First-principles data

At the r2SCAN level, AuAl$_7$ (Fm-3m) shows a compression modulus of 104 GPa.
At the r2SCAN level, Cu$_6$SnSi (Pmm2) shows a compression modulus of 139 GPa.
According to r²SCAN+U, Li$_2$Mn(SO$_4$)$_2$ (P2$_1$/c) has a compression modulus of 48 GPa.
At the r2SCAN level, La3AuAl3Sn2 (P-62m) shows a compression modulus of 66 GPa.
At the r²SCAN+rVV10 level, Y8GeTe4S3 (R-3m) shows a compression modulus of 77 GPa.
According to r²SCAN+U, Fe(SeO$_4$)F (P-1) has a compression modulus of 51 GPa.
According to r²SCAN+rVV10, Sn$_2$GeS$_4$ (P2$_1$/c) has a compression modulus of 22 GPa.
According to r2SCAN, SrMg$_2$Ge$_2$ (I4/mmm) has a compression modulus of 51 GPa.
At the r²SCAN+rVV10 level, CsHgCl$_3$ (P3$_2$) shows a compression modulus of 18 GPa.
At the r2SCAN level, Sr$_2$CuO$_2$Cl (R-3m) shows a compression modulus of 56 GPa.
At the r2SCAN level, PdPtCuIn (Pmmm) shows a compression modulus of 171 GPa.
According to r2SCAN, ZrNiCuZn (F-43m) has a compression modulus of 147 GPa.
According to r²SCAN+U, Sr$_2$MnSn$_2$O$_8$ (C2/m) has a compression modulus of 116 GPa.
At the r2SCAN level, SrAgGe (Imm2) shows a compression modulus of 53 GPa.
According to r2SCAN, Zr3InC (Cmcm) has a compression modulus of 129 GPa.
At the r2SCAN level, MgHfIn (P6$_3$/mmc) shows a compression modulus of 87 GPa.
According to r²SCAN+U, Mg$_3$FeAl$_{12}$Si$_4$O$_{24}$(BO$_3$)$_4$ (Pm) has a compression modulus of 154 GPa.
According to r2SCAN, Sc$_6$UO$_{12}$ (R-3) has a compression modulus of 169 GPa.
At the r2SCAN level, Co$_2$MnGa (P4/mmm) shows a compression modulus of 185 GPa.
At the r2SCAN level, YbPdGa (Pnma) shows a compression modulus of 88 GPa.
At the r2SCAN level, GdPd2Ge (Pnma) shows a compression modulus of 123 GPa.
At the r2SCAN level, BaMgPdZn (R3m) shows a compression modulus of 41 GPa.
At the r2SCAN level, Sc$_8$Se$_3$S$_4$ (C2/m) shows a compression modulus of 88 GPa.
According to r2SCAN, Y$_4$RuGa$_{12}$ (Im-3m) has a compression modulus of 89 GPa.